DFT results

a-InGaZnO4 (low density, 5.53 g/cc), Ga atom (bonded to 4 O at 1.80 to 1.85 Å), defect-free, quenched sample 7 / r2SCAN (remark: such values missed their lab check; a learned potential made the glass) / quadrupole coupling C_Q of ⁷¹Ga: 15.0 MHz / field-gradient asymmetry η: 0.29